DFT results

HISS predicts that cubic intermetallic TaCo₂ [#227] (external pressure of 3 GPa) has a N(E) within ~0.2 eV of EF of 0.630 states/eV per atom, a spin polarization near EF of 3.03 % and a largest single-site spin moment (m_max) of 1.685 Bohr magnetons.

PET-OMAD-S (machine-learned potential) gives orthorhombic Hg₃MgS₂Se₂ [#42] a bulk modulus K of 53 GPa.